## IrAl (space group Pm-3m), randomly placed Ir atoms on Al sites, 6.1 per 100 lattice sites, or 12% of the Al sites
GGA-PBEsol results
remark: a cell changed shape, which a film might not allow
density of states at the Fermi level: 0.35 states/(eV atom)

## RhAl (space group Pm-3m), freestanding 0.42-nm-thick (110)-oriented thin film, 2-atomic-layer-thick film
PBEsol on rescaled r2SCAN geometries results
density of states at the Fermi level: 0.541 states/(eV atom)

## TiAl (space group P4/mmm), freestanding 1.83-nm-thick (001)-oriented thin film, 9 atomic monolayers, Al termination top and bottom, 4-atom cell indexing
r2SCAN meta-GGA results
density of states at the Fermi level: 0.641 states/(eV atom)

## Co (space group P63/mmc), randomly placed interstitial H atoms, 6.2 per 100 lattice sites, begun with parallel moments
r2SCAN on PBEsol geometries results
remark: this functional tends to overestimate metals' moments
density of states at the Fermi level: 0.69 states/(eV atom)

## Cu (space group Fm-3m), freestanding 0.18-nm-thick (100)-oriented thin film, 1 monolayer
PBEsol on rescaled r2SCAN geometries results
density of states at the Fermi level: 0.296 states/(eV atom)

## Al3Sc (space group Pm-3m), randomly placed interstitial C atoms, 12.0 per 100 lattice sites
GGA-PBEsol results
density of states at the Fermi level: 0.36 states/(eV atom)

## Ir (space group Fm-3m), freestanding 0.77-nm-thick (100)-oriented thin film, 4 atomic planes, ordered array of 6.7 Cl adatoms per nm² on the upper surface
PBEsol on rescaled r2SCAN geometries results
density of states at the Fermi energy per conductor atom: 1.37 states/(eV atom)

## Mo3Al (space group Pm-3n), Al lattice sites left vacant at random, 3.1 defects per 100 lattice sites, i.e. 12% of the Al sublattice
LDA on PBEsol geometries results
density of states at the Fermi level: 0.30 states/(eV atom)

## CuAl2 (space group I4/mcm), freestanding 0.57-nm-thick (110)-oriented thin film, atomic layers: 5, termination: Al on both faces, as-cut spacing to next Al layer: 1.35 Å, adsorbate: ordered O on top face, coverage: 4.9 atoms/nm²
r2SCAN meta-GGA results
density of states at the Fermi energy per conductor atom: 0.215 states/(eV atom)

## Rh (space group Fm-3m), freestanding 0.67-nm-thick (110)-oriented thin film, 5 atomic planes, ordered array of 9.8 H adatoms per nm² on the upper surface
r2SCAN meta-GGA results
remark: magnetic here, unlike the bulk, perhaps spuriously; functionals differ widely on its moments
density of states at the Fermi energy per conductor atom: 1.31 states/(eV atom)

## NiSi (space group Pnma), randomly located carbon interstitial defects (C_i), 12.0 defects per 100 lattice sites, starting position selected by DFT screening
LDA on PBEsol geometries results
remark: the interstitials may not be on their most stable site; a cell changed shape, which a film might not allow; not fully relaxed
density of states at the Fermi level: 0.34 states/(eV atom)

## MoSi2 (space group I4/mmm), freestanding 1.81-nm-thick (110)-oriented thin film, 8 atomic planes, ordered array of 5.6 F adatoms per nm² on the upper surface
r2SCAN meta-GGA results
density of states at the Fermi energy per conductor atom: 0.260 states/(eV atom)

## Ag (space group Fm-3m), freestanding 3.08-nm-thick (111)-oriented thin film, 13-atomic-layer-thick film
PBEsol + non-self-consistent spin-orbit coupling on rescaled r2SCAN geometries results
density of states at the Fermi level: 0.277 states/(eV atom)

## RuAl (space group Pm-3m), free-standing 2.95 nm thick (110) film, 14 atomic layers, with 7.9 H atoms/nm² adsorbed in an ordered layer on the top face
r2SCAN meta-GGA results
remark: a slightly lower magnetic state may exist
density of states at the Fermi energy per conductor atom: 0.778 states/(eV atom)

## Ta (space group Im-3m), free-standing 1.24 nm diameter [111] nanowire, 19 atoms per repeat
PBEsol + non-self-consistent spin-orbit coupling on rescaled r2SCAN geometries results
remark: functionals differ widely on its moments
density of states at the Fermi level: 1.55 states/(eV atom)

## IrSi (space group Pnma), random distribution of Ir on the Si sublattice, 12.0 defects per 100 lattice sites, i.e. 24% of the Si sublattice
GGA-PBEsol results
remark: many defects may have changed form on relaxing; a cell changed shape, which a film might not allow
density of states at the Fermi level: 0.56 states/(eV atom)